Simulation summary

formula  symmetry  system  functional  result
cubic diamond (carbon)  -  silicon in an interstitial position, neutral charge state, spin magnetic moment 2 μB  r2SCAN  distance from Si to C (the 5th nearest C) 1.92 Å; stretching force constant between Si and C (the 5th nearest C) 6.0 eV/Å²
4H-SiC  P63mc  4H polytype, hexagonal (h) Si site  PBEsol  distance from Si to C (the 4 nearest C) 1.89 Å; stretching force constant between Si and C (the 4 nearest C) 10.1 eV/Å²